The reaction O-[C3H9Si]* + MoO2Cl2 → O-MoO2Cl* + [C3H9Si]Cl at a full inhibitor layer of hexamethyldisilazane (bound by SiMe3(NHSiMe3) + H* → SiC3H9* + SiC3H11N; 2.8 per nm²), less one molecule per cell, on amorphous SiO2 with 4.1 OH per nm² (1.45 nm² cell) was studied in r2SCAN+rVV10 (remark: not checked against measurements; one patch of a glass that a learned potential made; the slab has a lower form), where its TS energy relative to separated reactants equals 0.93 eV, its activation energy from the adsorbed state equals 1.45 eV, its energy change of reaction from isolated reactants to adsorbed products equals -0.43 eV and its net reaction energy with reactants and products at infinite separation equals 0.21 eV.